First-principles data

Crystal	Space group	System	Functional	Remark	Result
H-terminated Si(100)-(2×1), one H per surface dimer atom	-	reaction Si-H* + Hf(NMe2)4 → Si-NMe2* + HfH(NMe2)3 (Hf(NMe2)4 = tetrakis(dimethylamido)hafnium) at a full inhibitor layer of butylphosphonic acid (bound by BuPO3H2 + H* → PC4H10O3* + H2; 5.1 per nm²), less one molecule per cell,, supercell area 1.18 nm², p_gas = 10 Pa	transition-state theory on rev-vdW-DF2//r²SCAN+rVV10	not checked against measurements; a structure isn't fully relaxed; a surface atom is drawn up, over an unknown barrier; from a constrained structure, not a true saddle; other bonds change too; with estimated vibrations	log10 of the surface reaction rate constant relative to the adsorbed state, k in s⁻¹, T = 250 °C -30.7
amorphous InGaZnO4 of low density (4.75 g/cm³)	-	In atom (bonded to 5 O at 2.08 to 2.24 Å), defect-free, quenched sample 6	r²SCAN with semicore states	such values missed their lab check, which had only other elements; a learned potential made the glass	C_Q (e²qQ/h) of ¹¹⁵In 164 MHz
bare Mo(110) surface	-	C atom (bonded to H, 2 C and Mo, and to Mo of the surface; C-C 1.43 to 1.48 Å, C-Mo 2.24 Å, C-surface Mo 2.32 Å) of intact adsorbed Mo(C6H6)2, adsorbate coverage of 0.89 per nm²	r²SCAN ΔSCF on r²SCAN+rVV10 geometries	its lab check passed, but had no case like this; partly dissociated, with a bond stretched by over 18%; at best metastable, as a reacted form is lower	C 1s binding energy (referenced to the Fermi level, calibrated to one measured line) 284.68 eV
isolated Pd adatom on an unsupported 1T-PtSe2 monolayer	-	-	rev-vdW-DF2	such values missed their lab check	trap level Et − Ev (0/+) -0.06 eV; trap depth Ec − Et (0/+) 1.36 eV; (+1/0) transition level referenced to vacuum -5.92 eV; trap level Et − Ev (-/0) 1.54 eV; trap depth Ec − Et (-/0) -0.24 eV; (0/-1) transition level referenced to vacuum -4.32 eV
amorphous SiO2 with 4.1 OH per nm²	-	Zr atom (in C8H26N4Zr; bonded to 4 N, and to 2 O of the surface) of reacted Zr(NMe2)4 (turned into C8H26N4Zr (with H2 from the slab, on O)), coverage 0.69 per nm²	r²SCAN ΔSCF on r²SCAN+rVV10 geometries	its lab check passed, but had no case like this; one small patch, and a learned potential made the glass; the surface is metastable, as it has a lower form; its calibration, in a metal, may not carry over; other products may be lower; less sure for a transition metal in a compound	Zr 3d5/2 BE (vs. E_vac of the adsorbate-free surface, one-point calibration to experiment) 186.56 eV
wurtzite ZnO doped with In (4.17% of cation sites), charge-compensated by cation vacancies (2.08% of cation sites)	-	cell and ions relaxed to zero stress, one Zn45In2O48 SQS cell, single ferroelectric domain	r²SCAN+rVV10	-	clamped-ion contribution to the piezoelectric constant e33 -0.64 C/m²; internal-strain part of the piezoelectric stress constant e33 2.54 C/m²; clamped-ion C33 302 GPa
bixbyite In2O3	Ia-3	N on O's site next to a vacancy of In, in its lowest form at each charge	HSE	not checked against measurements	hydrostatic strain-induced shift in formation energy for charge state q = +4 at ΔV/V = -1.5%, with EF at the valence band maximum 199 meV; hydrostatic strain-induced shift in formation energy for charge state q = +4 at ΔV/V = +1.5%, with EF at the valence band maximum -222 meV; formation energy shift for q = +4 at EF = EV under -2% in-plane biaxial strain on (001), energetically preferred orientation 221 meV; formation energy shift for q = +4 at EF = EV under +2% in-plane biaxial strain on (001), energetically preferred orientation -318 meV; formation enthalpy change of the defect in charge state +4 with uniaxial loading along [110] to -1% strain, preferred orientation, Fermi energy at the valence-band edge 6 meV; formation enthalpy change of the defect in charge state +4 with uniaxial loading along [110] to +1% strain, preferred orientation, Fermi energy at the valence-band edge -105 meV
interstitial N in a heterostructure of monoclinic ZrO2(010) between TiN(001) electrodes	-	2.0 Å from the outermost atomic plane of the electrode at interface 1, 9.2×10¹³ cm⁻²	LAK	one site in one model; the defect moves or rebonds away from this site; only its sign was checked against measurements	ΔΦe, positive for increasing effective work function 0.39 eV
[MnCl3(H2O)2]⁻ in aqueous solution	-	trigonal bipyramidal, sextet	ωB97M-V/SMD//B3LYP-D4 with 12 explicit outer waters	-	net intrinsic atomic orbital charge of the outer-sphere water molecules -0.15 e
polar Pca2₁ HfO2 containing La on 6.25% of cation sites together with compensating O-site vacancies on 1.56% of O sites	-	zero external stress, random alloy modelled by one Hf30La2O63 SQS	r²SCAN+rVV10	-	calculated density 10.201 g/cc; effective frequency of the polar lattice vibrations 297 cm^-1
bare TiN(100)	-	reaction imidazole → N2C3H3* + H* (by N-H scission, with the H going to the surface's N), 1.16 nm² cell, gas at 10 Pa	transition-state theory on optB88-vdW//r²SCAN+rVV10	r2SCAN+rVV10 missed its lab check on sticking probabilities; its electronic state is in doubt; the product can fall back, so it assumes a further step that takes 1 s; with estimated vibrations	lg(r_net / s⁻¹) per site, competing pathways excluded, T = 150 °C -5.2; lg(r_net / s⁻¹) per site, competing pathways excluded, T = 250 °C -6.6; lg(r_net / s⁻¹) per site, competing pathways excluded, T = 350 °C -7.6; lg(r_net / s⁻¹) per site, competing pathways excluded, T = 450 °C -8.3
cubic rock salt Al0.75Sc0.25N:O (O on 6.25% of anion sites) with compensating cation vacancies on 2.08% of cation sites	-	zero external stress, random alloy modelled by one Al35Sc12N45O3 SQS	r²SCAN	the same calculation in r2SCAN+rVV10 missed its lab check	energy relative to the wurtzite-type (B4) structure 198.8 meV per formula unit
Si3N4 on the polar faces of Al0.25Ga0.75N	-	N atom (bonded to 1 H at 1.01 Å and 2 Si at 1.68 to 1.72 Å; 3.6 Å from the defect's centre; 3.2 Å into the amorphous Si3N4 from the interface at the metal face (0001) of Al0.25Ga0.75N) at an N vacancy (charge +1; 3.4 Å into the amorphous Si3N4 from the interface at the metal face (0001) of Al0.25Ga0.75N) in a stack	r²SCAN ΔSCF on HSE06 geometries	atoms' shifts narrowly missed their lab check; one small model of the interface; includes this model's interface dipole	N 1s core-level shift (CLS) from the mean binding energy inside the Al0.25Ga0.75N in the absence of the defect 0.63 eV
GaN (0001) face covered with adsorbed hydrogen	-	reaction Al(CH3)3(g) + H* → Al(CH3)2* + CH4(g) (exchange with a surface group; the molecule's C atom bonds to the surface group's H atom, and the rest of the molecule stays on the surface) at a surface Ga atom, θ_H = 0.75 ML, cell area 1.05 nm²	transition-state theory on r²SCAN+rVV10	not checked against measurements; other bonds change too	base-10 logarithm of the per-site rate (s⁻¹, per free site) of barrier crossing from the gas at 1 Torr and 700 °C -2.9; base-10 logarithm of the per-site rate (s⁻¹, per free site) of barrier crossing from the gas at 1 Torr and 900 °C -2.4; base-10 logarithm of the per-site rate (s⁻¹, per free site) of barrier crossing from the gas at 1 Torr and 1100 °C -2.1
gaseous Rh(Me-amd)2	-	name: bis(N,N'-dimethylacetamidinato)rhodium	binary-encounter-Bethe (BEB) theory on Hartree-Fock orbitals with an ωB97M-V threshold	not checked against measurements; Hartree-Fock's electronic state may differ from DFT's	peak electron-impact total ionization cross section (TICS) 34.3 Å²; E(σ_max) for electron-impact ionization 78 eV
free-standing HfO2 slab (parent phase: monoclinic P21/c, orientation: (-101), cation layers: 8)	-	-1.5% in-plane biaxial strain, unpassivated	r²SCAN+rVV10	not checked against measurements; the k-mesh can miss a band edge	Eea relative to the bulk conduction-band edge (mean of both sides) 2.46 eV
platinum triiodide	C2/c	-	rev-vdW-DF2	not checked against measurements	ΔfG at T = 200 °C, harmonic, referenced to Pt(s) + I2(g) at p(I2) = 1 bar -0.126 eV atom⁻¹; ΔfG at T = 300 °C, harmonic, referenced to Pt(s) + I2(g) at p(I2) = 1 bar -0.066 eV atom⁻¹; ΔfG at T = 400 °C, harmonic, referenced to Pt(s) + I2(g) at p(I2) = 1 bar -0.008 eV atom⁻¹
one Re atom on defect-free freestanding single-layer 1H-MoS2	-	as adsorbed	r²SCAN+rVV10	this method missed its lab check	atom–sheet distance, measured from the sheet's mid-plane 2.79 Å
formation of SiH3F and SiH2(OH)2 from H2O and SiH2(OH)(SiH2F) in aqueous solution	-	purely implicit solvation in pure water, undissociated molecules at 1 M	ωB97M-V/SMD//B3LYP-D4	checked against only a few measurements	reaction Gibbs energy ΔrG at 25 °C -127.8 kJ mol⁻¹; electronic energy change of the reaction -114.4 kJ mol⁻¹
alpha-alumina	R-3c	carbon substituting for aluminum (CAl), charge -1, C3 symmetry, atom: the defect's C, with 3 O and 1 Al as neighbours	r²SCAN	further local modes may be missing	largest eigenvalue of the on-site force-constant matrix (all other atoms held fixed) 33.8 eV/Å²; intermediate principal value of the onsite force-constant tensor Φii (all other atoms clamped) 22.9 eV/Å²; on-site force constant along the softest direction (all other atoms fixed) 22.7 eV/Å²
aluminum	Fm-3m	interstitial H at the 60° dislocation with Burgers vector b = 1/2⟨110⟩, dislocation with b = 1/2⟨110⟩ lying along ⟨110⟩ in the (111) slip plane, defect–image distance 8.5 Å along the line	RPBE on PBEsol geometries	the same calculation in r2SCAN missed its lab check	dislocation binding energy Eb (Eb > 0 means attraction) 0.16 eV
gas-phase dissociative electron attachment e⁻ + Zr(MeCp)(OMe) → Zr(MeCp) + OCH3⁻	-	-	ωB97M-V//ωB97X-D3(BJ)	not checked against measurements; a ground state's spin is unsure	thermochemical threshold Eth(0 K) 3.72 eV
the aqueous cleavage of the Si-N bond of Si(NH2)2F-NHSiH3 (a cluster model of silicon nitride) by water	-	3 further explicit waters, in pure water, associative path	ωB97M-V/SMD//B3LYP-D4	this method missed its lab check; in ωB97M-V/SMD it lies below a neighboring minimum, so is no barrier from that side	G(TS4) − G(separated reactants) for H transfer at 25 °C 22.5 kJ mol⁻¹
Ruddlesden-Popper Ca4Ti3O10	-	stress-free, space group P21/c, the ideal Ruddlesden-Popper cell's axes a ≤ b	PBEsol on r²SCAN+rVV10 geometries	not checked against measurements; the Ruddlesden-Popper cell can't hold tilts that may lower it	⟨Z*aa⟩ of Ca 2.39 e; ⟨Z*bb⟩ of Ca 2.39 e; avg. Ca Born effective charge (BEC, cc component) 2.59 e; ⟨Z*aa⟩ of Ti 6.82 e; ⟨Z*bb⟩ of Ti 6.82 e; avg. Ti Born effective charge (BEC, cc component) 6.09 e